Computed values

r²SCAN+SOC gives Y2SiS (I4_1/amd) a D(E) averaged from about 0.4 eV below to about 0.4 eV above E_F of 0.196 states/eV per atom. HSE06 predicts that the neutral V_Ru defect (site 3 of 3) in Sc4Ru3Pd intermetallic (P4/mmm) (32-atom simulation cell) has a D(E) averaged from about 0.4 eV below to about 0.4 eV above E_F of 0.374 states/eV per atom. AM05 gives the neutral V_Ta defect (site 1 of 3) in tantalum molybdenum carbide Ta3MoC2 (P3m1) (24-atom simulation cell) a D(E) averaged from about 0.4 eV below to about 0.4 eV above E_F of 0.427 states/eV per atom. LDA predicts that Au substituting for Ni in Pd2Ni2GeSi (P4mm) (1 in 8) has a D(E) averaged from about 0.4 eV below to about 0.4 eV above E_F of 0.308 states/eV per atom. BLYP gives W3Mo4 intermetallic (I4/mmm) a D(E) averaged from about 0.4 eV below to about 0.4 eV above E_F of 0.604 states/eV per atom. r²SCAN+D3(BJ) predicts that Pt10Se15STe4 (P1) has a D(E) averaged from about 0.4 eV below to about 0.4 eV above E_F of 0.250 states/eV per atom. PBEsol gives Pb substituting for Ag in BeAg2SnTe4 (I-42m) (1 in 8) (remark: doubtful: the average over energy may be far from the value at the Fermi level itself, and can even change the other way) a D(E) averaged from about 0.4 eV below to about 0.4 eV above E_F of 0.321 states/eV per atom. LDA predicts that the Bi_Cu defect in orthorhombic Cu2GeSe3 (Imm2) (sublattice concentration 1/10) (remark: doubtful: the average over energy may be far from the value at the Fermi level itself, and can even change the other way) has a D(E) averaged from about 0.4 eV below to about 0.4 eV above E_F of 0.239 states/eV per atom. HSE06 gives the Pb_Si defect (site 3 of 5) in ordered TiNbSi1.25Ge0.75 (Pm) (sublattice concentration 1/10) a D(E) averaged from about 0.4 eV below to about 0.4 eV above E_F of 0.386 states/eV per atom. r2SCAN predicts that the Ru_V defect (12-fold site) in vanadium selenide V5Se4 (I4/m) (sublattice concentration 1/15) has a D(E) averaged from about 0.4 eV below to about 0.4 eV above E_F of 0.737 states/eV per atom. r²SCAN+SOC gives Pt2Al intermetallic (Pnma) a D(E) averaged from about 0.4 eV below to about 0.4 eV above E_F of 0.358 states/eV per atom. r²SCAN+rVV10+SOC predicts that the In_Mg defect (next to 8 Pt and 4 Zn) in ordered Mg0.75Zn0.25Pt (C2/m) (sublattice concentration 1/12) (remark: doubtful) has a D(E) averaged from about 0.4 eV below to about 0.4 eV above E_F of 0.236 states/eV per atom.